First-principles data

When one O atom on free-standing graphene with a single C vacancy whose 3 rim atoms are replaced by N is calculated with HSE06-D3(BJ) on r2SCAN+rVV10 geometries (remark: barely checked against measurements), the binding energy (at its deepest site, against the free atom, positive if bound) is 2.68 eV, the energy relative to ½ O2 (at its deepest site) is 0.00 eV and the energy relative to an adatom on the pristine sheet (at its deepest site) is -1.08 eV.
When Al on Ga's site with added H near the interface of amorphous SiO2 on β-Ga2O3(-201) (2.5 Å into the β-Ga2O3 from interface 1) is calculated with HSE06 (remark: one site in one model; includes a wider rearrangement of the stack; its depth differs with its charge; not checked against measurements), the binding energy (positive if bound) relative to interstitial H 5.2 Å into the β-Ga2O3 (Fermi level at the VBM of β-Ga2O3) is -0.40 eV.
We ran r2SCAN on HSE06 geometries on Ti on Hf's site next to interstitial H in HfO2 (space group Pca21) (charge -2, spin 1/2, about C1 symmetry, nucleus: O with 2 Hf at 2.02 to 2.12 Å and 1 Ti at 2.12 Å, 2.12 Å from the atom with the most spin) (remark: the electron may be partly the host's own; in a test radical the isotropic part was over 25% off the all-electron value) and found that its isotropic ¹⁷O hyperfine coupling a is -0.35 MHz and its axial ¹⁷O hyperfine coupling b (A∥ = a + 2b) is -2.02 MHz.
When a single Pd adatom on the bare Ti termination of TiN(111) is calculated with transition-state theory on r2SCAN+rVV10 with rev-vdW-DF2's prefactor (remark: this method missed its lab check on barriers; the program warned about an electronic state; the slab's magnetism may be an artefact; only a scale, as the barrier is under 3 kT), the rate per path of hopping in the easiest direction (250 °C) is 7.4e+10 s⁻¹ and the rate per path of hopping in the easiest direction (400 °C) is 1.4e+11 s⁻¹.
We ran RPBE on C diffusion along the Σ17 (530)[001] symmetric tilt grain boundary in bcc Mo (remark: the same calculation in r2SCAN missed its lab check) and found that its energy of the substitutional C above the most stable state of C there is 1.41 eV and its energy of the interstitial C above the most stable state of C there is 0.00 eV.
We ran r2SCAN on HSE06 geometries on a ruthenium-on-silicon substitution in β-SiC (3C polytype, charge +1, spin 1/2, about D2d symmetry, nucleus: Si with 4 C at 1.88 to 1.89 Å, 5.35 Å from the atom with the most spin, mean of 4 alike) and found that its net spin on the atom (in its Voronoi cell) is 0.001 electrons.
When a layer of atomic N on the Ru(10-11) surface (10.6 N atoms/nm²) is calculated with rev-vdW-DF2 (remark: this method missed its lab check on pure metals; metastable, as a structure with two adatoms bonded lies lower), the mean adsorption energy per N atom (N taken from gaseous NH3 minus 3/2 H2, negative if exothermic) is 0.37 eV.
When Zn migration by the vacancy mechanism in W (space group Pm-3n) (on W's site, paired with a vacancy of W) is calculated with r2SCAN, the Bader charge of Zn (in the lowest state) is -0.30 e, the magnetic moment of Zn (in the lowest state) is 0 μB, the relaxation volume (in the lowest state) is -9.4 Å³ and the shortest Zn-W distance (in the lowest state) is 2.75 Å.